formula; system; method; remark; result
hydroxylated α-Al2O3 (0001) with a bridging OH density of 15.3 nm⁻²; reaction O-H* + Pt(acac)2 → O-Pt(acac)* + Hacac (first ligand exchange), 1.37 nm² cell; HSE06-D3(BJ)//r²SCAN+rVV10; -; "theoretical E_LUMO − E_HOMO of the thin slab before the step (surface states counted) 5.60 eV; highest occupied level of the slab relative to the vacuum level before the reaction -6.36 eV; position of the initial slab's lowest empty electronic state relative to E_vac -0.76 eV; theoretical thin-slab band gap including surface states after the reaction and removal of any gaseous product 3.97 eV; E_HOMO − E_vac of the slab after the reaction step with any gaseous product removed -5.35 eV; E_LUMO − E_vac of the slab after reaction, with any gaseous byproduct removed -1.37 eV"
non-crystalline SiO2 with free OH at an areal density of 1.4 nm⁻²; "etch step (*O)Si(OH)3 + H2O(g) → *OH + Si(OH)4(g) (H2O breaking the last Si-O back bond, with a neighbouring group of the surface as the proton's relay; once the site has reacted with 2 H2O), at the Si that starts bonded to O at 1.62, O at 1.63, O at 1.63 and O at 1.64 Å, whose 1.64 Å bond breaks, 1.45 nm² cell"; HSE06-D3(BJ)//r²SCAN+rVV10; "one patch of a glass that a learned potential made; one site of one small amorphous model; the surface is metastable, as it has a lower form"; "theoretical thin-slab energy gap before the reaction step, taking surface states into account 7.07 eV; highest occupied level of the slab relative to the vacuum level before reaction -9.01 eV; lowest unoccupied orbital energy of the initial slab on the absolute vacuum scale -1.94 eV; theoretical thin-slab band gap including surface states after the reaction step and removal of any gaseous product 7.12 eV; vacuum-referenced energy of the slab's highest occupied state after reaction and desorption of any volatile product -8.92 eV; vacuum-referenced energy of the slab's lowest unoccupied state after reaction and desorption of any volatile product -1.80 eV"
fully OH-capped Si(111) (1:1 ratio of OH to top-layer Si); etch step (*Si)3Si(OH) + HF(g) + H2O(g) → (*Si)3SiF + H2O(g) + H2O(g) (HF replacing OH, with H2O as the proton's relay), 1.15 nm² cell; HSE06-D3(BJ)//r²SCAN+rVV10; its k-points omit Γ, so the gap may be too wide; "theoretical thin-slab energy gap before the reaction step, taking surface states into account 1.74 eV; highest occupied level of the slab relative to the vacuum level before reaction -4.91 eV; lowest unoccupied orbital energy of the initial slab on the absolute vacuum scale -3.17 eV; theoretical thin-slab band gap including surface states after the reaction step and removal of any gaseous product 1.74 eV; vacuum-referenced energy of the slab's highest occupied state after reaction and desorption of any volatile product -5.12 eV; vacuum-referenced energy of the slab's lowest unoccupied state after reaction and desorption of any volatile product -3.38 eV"
otherwise pristine AlAs(110) surface; reaction CH3* + H* → CH4(g) (recombinative desorption) at two top atoms that face each other across a trough (Al-CH3 and As-H), 1.36 nm² cell; HSE06-D3(BJ)//r²SCAN+rVV10; its k-points omit Γ, so the gap may be too wide; "theoretical E_LUMO − E_HOMO of the thin slab before the step (surface states counted) 2.11 eV; highest occupied level of the slab relative to the vacuum level before the reaction -5.81 eV; position of the initial slab's lowest empty electronic state relative to E_vac -3.70 eV; theoretical transition-state bandgap of the thin slab with surface states included 2.17 eV; theoretical thin-slab band gap including surface states after the reaction and removal of any gaseous product 2.20 eV; E_HOMO − E_vac of the slab after the reaction step with any gaseous product removed -6.00 eV"
a-HfO2 at a surface coverage of 6.7 OH/nm²; reaction O-H* + TiCl4 → O-TiCl3* + HCl (first ligand exchange), 1.19 nm² cell; HSE06-D3(BJ)//r²SCAN+rVV10; one patch of a glass that a learned potential made; "theoretical E_LUMO − E_HOMO of the thin slab before the step (surface states counted) 5.26 eV; highest occupied level of the slab relative to the vacuum level before the reaction -6.38 eV; position of the initial slab's lowest empty electronic state relative to E_vac -1.11 eV; theoretical thin-slab band gap including surface states after the reaction and removal of any gaseous product 3.83 eV; E_HOMO − E_vac of the slab after the reaction step with any gaseous product removed -7.08 eV; E_LUMO − E_vac of the slab after reaction, with any gaseous byproduct removed -3.25 eV"
otherwise H-terminated C(111) diamond surface; reaction CH3* + H* → CH4(g) (recombinative desorption) at two neighbouring top atoms (C-CH3 and C-H), 0.88 nm² cell; HSE06-D3(BJ)//r²SCAN+rVV10; its k-points omit Γ, so the gap may be too wide; "theoretical E_LUMO − E_HOMO of the thin slab before the step (surface states counted) 3.72 eV; highest occupied level of the slab relative to the vacuum level before the reaction -4.36 eV; position of the initial slab's lowest empty electronic state relative to E_vac -0.65 eV; theoretical transition-state bandgap of the thin slab with surface states included 2.60 eV; theoretical thin-slab band gap including surface states after the reaction and removal of any gaseous product 2.77 eV; E_HOMO − E_vac of the slab after the reaction step with any gaseous product removed -4.35 eV"
amorphous Si2N2O with 1.7 × 10¹⁴ NH2/cm², 3.4 × 10¹⁴ OH/cm² and 3.4 × 10¹⁴ NH/cm²; "etch step (*O)Si(OH)3 + H2O(g) → *OH + Si(OH)4(g) (H2O breaking the last Si-O back bond, with a neighbouring group of the surface as the proton's relay; once the site has reacted with 2 H2O), at the Si that starts bonded to O at 1.62, O at 1.63, O at 1.63 and O at 1.68 Å, whose 1.68 Å bond breaks, 1.18 nm² cell"; r²SCAN+rVV10; "one patch of a glass that a learned potential made; one site of one small amorphous model; the surface is metastable, as it has a lower form"; theoretical thin-slab energy gap before the reaction step, taking surface states into account 4.36 eV
slab of Ge(111) whose top-layer atoms are each capped with one H; etch step (*Ge)SiH3 + HCl(g) → *GeH + SiH3Cl(g) (HCl breaking the last Si-Ge back bond), 1.25 nm² cell; HSE06-D3(BJ)//r²SCAN+rVV10; its k-points omit Γ, so the gap may be too wide; "theoretical thin-slab energy gap before the reaction step, taking surface states into account 1.82 eV; highest occupied level of the slab relative to the vacuum level before reaction -4.87 eV; lowest unoccupied orbital energy of the initial slab on the absolute vacuum scale -3.05 eV; theoretical transition-state bandgap of the thin slab with surface states 1.83 eV; theoretical thin-slab band gap including surface states after the reaction step and removal of any gaseous product 1.82 eV; vacuum-referenced energy of the slab's highest occupied state after reaction and desorption of any volatile product -4.87 eV"
4H-SiC(000-1):H (1 H per top C); etch step (*Si)3CH + HF(g) → (*Si)3CF + H2(g) (HF replacing H), 0.98 nm² cell; r²SCAN+rVV10; on the hexagonally stacked one of this polytype's two terraces; "theoretical thin-slab energy gap before the reaction step, taking surface states into account 2.93 eV; theoretical transition-state bandgap of the thin slab with surface states 0.93 eV; theoretical thin-slab band gap including surface states after the reaction step and removal of any gaseous product 2.87 eV"
bare (10-10) surface of GaN; etch step CHF3(g) → CF2 (near the surface, with no covalent bond to it) + F (on 1 Ga) + H (on 1 N) (CHF3 breaking its C-F bond), 0.99 nm² cell; r²SCAN+rVV10; other bonds change too; theoretical transition-state bandgap of the thin slab with surface states 1.85 eV
4H-SiC(11-20) with hydrogen surface termination; neutral Ga atom on Si's site, 1.07 nm² cell; HSE06-D3(BJ)//r²SCAN+rVV10; "its electronic state is in doubt; its k-points omit Γ, so the gap may be too wide"; "theoretical electronic gap of the thin slab, surface states included, with Ga in the second layer 0.42 eV; E_HOMO (vs. vacuum), Ga in the first subsurface atomic layer -5.87 eV; lowest unoccupied level of the slab with Ga in the second atomic layer, relative to vacuum -5.45 eV; theoretical gap of the thin slab with its surface states (with Ga in the third atomic layer) 0.42 eV; highest occupied level of the slab (with Ga in the third atomic layer, relative to vacuum) -5.84 eV; lowest unoccupied level of the slab (with Ga in the third atomic layer, relative to vacuum) -5.42 eV"
Si0.5Ge0.5(100)-(2×1), with one H on each dimer atom; etch step (*Ge)(*Si)(*SiH)GeF + HF(g) + H2O(g) → (*Si)(*SiH)GeF2 + *GeH + H2O(g) (HF breaking the Ge-Ge back bond, with H2O as the proton's relay), at the Ge that starts bonded to F at 1.77, Si at 2.40, Si at 2.47 and Ge at 2.44 Å, whose 2.44 Å bond breaks, 1.22 nm² cell; HSE06-D3(BJ)//r²SCAN+rVV10; "its k-points omit Γ, so the gap may be too wide; one random arrangement of the alloy"; "theoretical thin-slab energy gap before the reaction step, taking surface states into account 2.03 eV; highest occupied level of the slab relative to the vacuum level before reaction -5.59 eV; lowest unoccupied orbital energy of the initial slab on the absolute vacuum scale -3.56 eV; theoretical thin-slab band gap including surface states after the reaction step and removal of any gaseous product 2.16 eV; vacuum-referenced energy of the slab's highest occupied state after reaction and desorption of any volatile product -5.86 eV; vacuum-referenced energy of the slab's lowest unoccupied state after reaction and desorption of any volatile product -3.70 eV"